[rev-vdW-DF2] clean wz-ZnO(10-10) surface, ordered monolayer of the sulfonic acid C8H18O3S (R-SO3H → RSO3* + H*, R = octyl, H* on a surface anion), grafting density 3.98 molecules/nm², 2 per simulation cell: count of tail torsion angles in the gauche state = 0 per cell, mean molecule–substrate bond count = 1.5 per molecule, average O(molecule)–Zn(surface) bond distance = 1.99 Å
[rev-vdW-DF2] bare RuAl(110), ordered monolayer of the carboxylic acid C9H18O2 (R-COOH → RCOO* + ½ H2, R = octyl), 3.19 molecules per nm², 2 per cell (remark: r2SCAN+rVV10's magnetism here may be an artefact): count of tail torsion angles in the gauche state = 0 per cell, mean molecule–substrate bond count = 2 per molecule, average O(molecule)–Al(surface) bond distance = 1.90 Å, average O(molecule)–Ru(surface) bond distance = 2.12 Å
[rev-vdW-DF2] hydroxyl-terminated α-Al2O3(0001) (bridging OH, 15.3 nm⁻²), ordered monolayer of the aminosilane C15H33NSi (O-H* + R-SiMe2(NMe2) → O-SiMe2R* + HNMe2, R = undec-10-enyl), grafting density 2.56 molecules/nm², 2 per simulation cell: count of tail torsion angles in the gauche state = 0 per cell, mean molecule–substrate bond count = 1 per molecule, average Si(molecule)–O(surface) bond distance = 1.67 Å
[rev-vdW-DF2] clean rutile TiO2(110), ordered monolayer of the amine C12H27N (R-NH2 → RNH2*, R = dodecyl), grafting density 3.49 molecules/nm², 2 per simulation cell (remark: sensitive to the slab's thickness): count of tail torsion angles in the gauche state = 0 per cell, mean molecule–substrate bond count = 1 per molecule, average N(molecule)–Ti(surface) bond distance = 2.33 Å